Computed values

Au$_{\mathrm{i}}$ in rutile germanium oxide (P4$_2$/mnm, no. 136) was studied in HSE06 hybrid DFT (remark: a lower state may be missing; spin-orbit coupling matters here, and is left out; less sure for a partly filled d or f shell; a charge may not be stable; an unsure finite-size correction; the host's gap may be too narrow; this method missed its lab check), where its transition level (5+/4+) above E$_v$ equals 0.10 eV and its transition level (5+/4+) below E$_c$ equals 3.68 eV.
N$_{\mathrm{O}}$ in hafnium dioxide (Pca2$_1$, no. 29) (on the O site with 3 Hf neighbours at a mean 2.10 Å, net spin 0 μB at charge +1 and 1 μB at charge 0) was studied in DD-r2SCAN, where its donor level (+/0) above E$_v$ equals 1.94 eV and its donor level (+/0) below E$_c$ equals 4.93 eV.
Zn$_{\mathrm{Al}}$–H$_{\mathrm{i}}$ in α-aluminium oxide (R$\bar{3}$c, no. 167) (net spin 2 μB at charge +2 and 1 μB at charge +1) was studied in HSE06 hybrid DFT (remark: it has rearranged away from the named sites), where its double donor level (2+/+) above E$_v$ equals 0.39 eV and its double donor level (2+/+) below E$_c$ equals 7.72 eV.
Within HSE06 hybrid DFT, Co$_{\mathrm{Al}}$ in rhombohedral lanthanum aluminum oxide (remark: not converged with the cell's size; less sure for a partly filled d or f shell; r2SCAN misplaces the host's 4f levels; a charge may not be stable; the host's gap may be too narrow; this method missed its lab check) is found to have a double donor level (2+/+) above E$_v$ of 0.00 eV and a double donor level (2+/+) below E$_c$ of 5.48 eV.
Within DD-r2SCAN, V$_{\mathrm{O}}$–V$_{\mathrm{Zr}}$ in ordered Hf$_{0.5}$Zr$_{0.5}$O$_2$ (Pc, no. 7) (on the O site with 2 Hf + 1 Zr neighbours at a mean 2.11 Å, net spin 0 μB at charge +2 and 1 μB at charge +1, in a metastable form at charge +2) (remark: the host itself traps this carrier about as well) is found to have a double donor level (2+/+) above E$_v$ of 0.20 eV and a double donor level (2+/+) below E$_c$ of 6.13 eV.
Within HSE06 hybrid DFT, S$_{\mathrm{N}}$–Ti$_{\mathrm{Al}}$ in aluminum nitride (in its lowest form at each charge) (remark: not checked against measurements) is found to have a donor level (+/0) above E$_v$ of 4.01 eV, a pressure coefficient of ε(+1/0) − E$_V$ of 9 meV/GPa and a rate of change with pressure of E$_C$ − E$_T$ for the (+1/0) level of 35 meV/GPa.
Within r2SCAN+rVV10 with HSE06 band edges, As$_{\mathrm{Se}}$ in ordered GeSe$_{0.25}$S$_{0.75}$ (P$\bar{1}$, no. 2) (an ordered alloy) (remark: this method missed its lab check) is found to have an acceptor level (0/-) above E$_v$ of 0.14 eV and an acceptor level (0/-) below E$_c$ of 1.47 eV.
Within G₀W₀@r2SCAN + r2SCAN relaxation energies, Pd$_{\mathrm{B}}$ in zinc blende boron arsenide (remark: less sure for a partly filled d or f shell; not converged with the cell's size; not checked against measurements) is found to have a donor level (+/0) above E$_v$ of 0.58 eV and an acceptor level (0/-) above E$_v$ of 1.36 eV.
Interstitial Mn in Al7BN8 (Cm) (an ordered alloy) was studied in r2SCAN with HSE06 band edges (remark: a lower state may be missing; less sure for a partly filled d or f shell; the host's gap may be too narrow), where its double donor level (2+/+) above E$_v$ equals 1.76 eV, its double donor level (2+/+) below E$_c$ equals 3.32 eV, its transition level (+/-) above E$_v$ equals 3.45 eV and its transition level (+/-) below E$_c$ equals 1.63 eV.
Within r2SCAN+rVV10 with HSE06 band edges, O$_{\mathrm{S}}$ in orthorhombic antimony(III) sulfide (on the 4c site with 3 Sb neighbours at a mean 2.63 Å) (remark: a lower state may be missing; a charge may not be stable) is found to have a transition level (0/2-) above E$_v$ of 1.59 eV and a transition level (0/2-) below E$_c$ of 0.24 eV.
Cr$_{\mathrm{Al}}$ in luzonite-type Ga$_{0.75}$Al$_{0.25}$As (an ordered alloy) was studied in DD-RSH-CAM (remark: less sure for a partly filled d or f shell; this method missed its lab check), where its acceptor level (0/-) above E$_v$ equals 0.52 eV and its acceptor level (0/-) below E$_c$ equals 1.37 eV.
Re on Si's site in alpha-Si3N4 (P31c) (on the 6c site with 4 N neighbours at a mean 1.74 Å) was studied in HSE06 hybrid DFT (remark: spin-orbit coupling matters here, and is left out; less sure for a partly filled d or f shell; the host's gap may be too narrow), where its transition level (-/4-) above E$_v$ equals 5.26 eV and its transition level (-/4-) below E$_c$ equals 0.87 eV.